{"formula": "Ga2InB3N6", "sg": "P3m1", "xc": "GGA-PBE", "orientationally averaged effective hole mass (harmonic average) [m_0]": 0.983}
{"formula": "In₄GaAs₃Sb₂", "sg": "Cm", "xc": "PET-OMAD-S+D3(BJ) (machine-learned potential)", "softest optical mode frequency at q = 0 (negative if unstable) [cm⁻¹]": 35.87}
{"formula": "Sr₂BiH", "sg": "P4/mmm", "xc": "PET-MAD-S 1.6 (machine-learned potential)", "cell volume per atom [Å³/atom]": 31.3}
{"formula": "Ti₄Pt₃CoSi₈", "sg": "Pm", "xc": "PET-OMat-S (machine-learned potential)", "remark": "without LO-TO splitting", "highest-frequency Γ mode without LO–TO splitting [cm⁻¹]": 435}
{"formula": "K₂Mg₃Ga₃", "sg": "R3m", "case": "strained +3.38% in shear between [112̄0] and [11̄00]", "xc": "PET-OMat-S (machine-learned potential)", "energy difference ΔE with respect to the unstrained lattice [meV per atom]": 0.472, "τ [GPa]": 0.187}
{"formula": "Li₄MoFe₃P₄", "sg": "Amm2", "case": "biaxial ε_∥ = -3%, (100) plane", "xc": "SevenNet-l3i5 (machine-learned potential)", "energy difference ΔE with respect to the unstrained lattice [meV per atom]": 12.01, "mean in-plane stress (negative in compression) [GPa]": -4.807}
{"formula": "NbNiSi", "sg": "F-43m", "case": "at 4.5 GPa", "xc": "LDA", "remark": "without LO-TO splitting", "highest-frequency Γ mode without LO–TO splitting [cm⁻¹]": 327}
{"formula": "Au", "xc": "GGA-PBE", "elastic tensor component C44 [GPa]": 40.97, "experiment": "C44 42 GPa (fcc, 298 K)"}
{"formula": "Al₄SeS₃", "sg": "Pm", "xc": "PET-OMat-S (machine-learned potential)", "bulk elastic modulus [GPa]": 31}
{"formula": "Ru₆GeAs", "sg": "R3̄m", "xc": "GGA-PBEsol", "E_f [eV per atom]": 0.18}
{"formula": "Cs₂RbTaSe₈", "sg": "I4̄2m", "xc": "GGA-PBE", "theoretical E_gap [eV]": 0.62}
{"formula": "Sc₂ZrAs₂Se₂", "sg": "Pmmm", "case": "+4.5% (010) biaxial strain, out-of-plane dimension fixed", "xc": "PET-OMat-S (machine-learned potential)", "energy difference ΔE with respect to the unstrained lattice [meV per atom]": 54.84, "mean in-plane stress (negative in compression) [GPa]": 7.503}